* Ga-Zn-O in the amorphous phase (Ga:Zn at. ratio 5:1), Zn atom (neighbours O at 1.96, 1.97, 2.01 and 2.16 Å; nearest metal Zn at 2.86 Å; 5.07 Å from the defect) at an O vacancy holding two H (charge +1; as one H on metal and a hydroxyl; the missing O was bonded to 3 Ga; nearest metals Ga at 1.8 Å, Ga at 1.9 Å, Ga at 2.3 Å, Zn at 2.8 Å and Ga at 3.0 Å): HSE06 on r2SCAN geometries (remark: not checked against measurements; a learned potential made the glass; the isotropic part lacks core polarization; this form is never the stable one in HSE06) isotropic ⁶⁷Zn hyperfine coupling 15.9 MHz, principal ⁶⁷Zn hyperfine value (smallest in size) 15.3 MHz, principal ⁶⁷Zn hyperfine value (middle in size) 15.5 MHz, principal ⁶⁷Zn hyperfine value (largest in size) 17.0 MHz